Calculated properties

NaZnP (space group R3m) by r2SCAN+rVV10 -> computed VBM–CBM gap 1.12 eV
FeTiB (space group P-62m) by DFT (r2SCAN) -> heat of formation -0.59 eV atom⁻¹
Ga₃CuY₂ (space group P3m1) by DFT-PBEsol -> maximum-to-minimum directional resistivity ratio 4.28, phonon-limited electrical resistivity at 300 K in the lowest-resistivity direction 22.28 uOhm cm, electrical resistivity of a square nanowire 8 nm wide at 300 K 46.3 uOhm cm, Drude scattering time τ at 300 K 22.7 fs, plasma frequency (PBEsol) 2.68 eV, phonon-limited electrical resistivity at 77 K from the Ziman formula 4.96 uOhm cm
BiNaO₂ (space group C2/c) by DFT (r2SCAN) -> computed minimum direct energy gap 1.53 eV
CdSrAsH (space group P4/nmm) by PBEsol, harmonic -> maximum lattice vibrational frequency at the PBEsol level 908 cm^-1, PBEsol minimum phonon frequency ω_min (negative if imaginary, otherwise set to 0) 0 cm^-1, lowest q = 0 optical phonon frequency ω calculated with PBEsol (imaginary frequencies given as negative) 71 cm^-1, average Sr vibrational frequency (PBEsol) 106 cm^-1, PBEsol rms displacement of Sr along one axis at 298 K 0.108 Å
OsAsP (space group Pmn2₁) by vdW-DF3-opt2 -> heat of formation -0.37 eV atom⁻¹
niobium diphosphide (space group C2/m) by DFT (r2SCAN) -> ω_max(Γ) without LO-TO splitting 440 cm^-1, min. optical phonon freq. 175 cm^-1, phonon ω_rms 282 cm^-1
CaNbO₄H (space group Cm) by DFT (r2SCAN) -> total magnetic moment per atom 0.00 Bohr magnetons per atom
IrTl₂LiCl₆ (space group P-3m1) by r2SCAN+rVV10 -> D_calc 5.72 g/cm^3, E_compound − E_competing phases -20 meV per atom, atomisation energy per atom 3.43 eV atom⁻¹
Sn₂TiO₆ (space group Cm) by DFT (r2SCAN) -> total magnetic moment per atom 0.00 Bohr magnetons per atom
Zn₃Ge₂Te₅ (space group R3m) by hybrid DFT (HSE06) -> computed VBM–CBM gap 1.57 eV
monoclinic Cr₃S₄ by hybrid DFT (HSE06) -> computed VBM–CBM gap 0.00 eV